DFT results

With DFT-r2SCAN, we obtain for a substitutional Sb impurity at the Si site (Sb_Si) in beta-trisilicon tetranitride (charge -1, atom: N with 2 Si at 1.62 Å, 1.8 Å from the defect) a net Bader charge on N in the ground state of -2.21 e and a change in N Bader charge relative to the perfect crystal of 0.10 e.
With DFT-r2SCAN, we obtain for a Ga interstitial (Gaᵢ) in hexagonal gallium mononitride (charge +3, atom: N with 5 Ga at 1.95 to 2.14 Å, 1.9 Å from the defect) a net Bader charge on N in the ground state of -1.64 e and a change in N Bader charge relative to the perfect crystal of -0.03 e.
With r²SCAN on r²SCAN+rVV10 geometries, we obtain for an N atom (in C2H5N; bonded to 2 C, and to 2 Ru of the surface) of the adsorbed product of the step NMe2* → MeN=CH2* + H* (earlier: NMe2 is adsorbed alone) on Ru(0001) (clean surface) (coverage 0.99 per nm²) (remark: the product may have lower forms) a net Bader charge of the nitrogen atom in the ground state of -1.12 e, a net Bader charge of the core-ionized nitrogen atom, core-hole charge included of -1.14 e and a number of electrons gained by the adsorbate on core-hole formation from Bader analysis, which overestimates the charge transfer of 0.79.
Calculations on a substitutional Sn impurity at the Al site (Sn_Al) in wurtzite aluminium nitride (No. 186) (charge -1) with DFT-r2SCAN yield an average partial charge from Bader analysis of 3 nitrogen atoms 2.2 Å away from the defect center of -2.20 e, a Bader charge on a single N atom at 2.7 Å from the defect centre of -2.38 e, an average partial charge from Bader analysis of 9 aluminum atoms 3.1 Å away from the defect center of 2.40 e, a Bader charge on a single N atom at 3.2 Å from the defect centre of -2.40 e, a Bader charge on a single Al atom at 3.3 Å from the defect centre of 2.40 e and a Bader charge on a single Al atom at 4.7 Å from the defect centre of 2.42 e.
With r²SCAN on r²SCAN+rVV10 geometries, we obtain for an N atom (in C4H11N2, which has no bond to the surface; bonded to H and 2 C; donating an H bond to O; N-C 1.32 to 1.45 Å) of reacted N,N'-dimethylacetamidine (turned into C4H11N2 (with H from the slab, with no bond to the surface)) on α-cristobalite SiO2(101) with 4.9 single silanols per nm² (coverage 0.61 per nm²) (remark: other products may be lower) a net Bader charge of the nitrogen atom in the ground state of -1.35 e, a net Bader charge of the core-ionized nitrogen atom, core-hole charge included of -1.27 e and a number of electrons gained by the adsorbate on core-hole formation from Bader analysis, which overestimates the charge transfer of 0.10.
Calculations on an N atom (bonded to 2 C and Si; accepting an H bond from O) of intact adsorbed SiMe2(NMe2)2 on surface-hydroxylated m-HfO₂(1̄11) (2.3 OH_t and 2.3 OH_br per nm²) (coverage 0.76 per nm²) with r²SCAN on r²SCAN+rVV10 geometries yield a net Bader charge of the nitrogen atom in the ground state of -1.54 e, a net Bader charge of the core-ionized nitrogen atom, core-hole charge included of -1.33 e and a number of electrons gained by the adsorbate on core-hole formation from Bader analysis, which overestimates the charge transfer of 0.11.
Calculations on an N atom (in C5H15N2Si; bonded to 2 C and Si) of reacted SiMe2(NMe2)2 (split into C5H15N2Si (on W) and CH3 (on W)) on W(110) (clean surface) (coverage 0.88 per nm²) with r²SCAN on r²SCAN+rVV10 geometries (remark: other products may be lower) yield a net Bader charge of the nitrogen atom in the ground state of -1.54 e, a net Bader charge of the core-ionized nitrogen atom, core-hole charge included of -1.31 e and a number of electrons gained by the adsorbate on core-hole formation from Bader analysis, which overestimates the charge transfer of 0.64.
Calculations on the F-N pair (F_O–N_O) in alpha-aluminum(III) oxide (charge 0, atom: N with 4 Al at 1.83 to 1.88 Å, part of the defect) with DFT-r2SCAN yield a net Bader charge on N in the ground state of -2.31 e.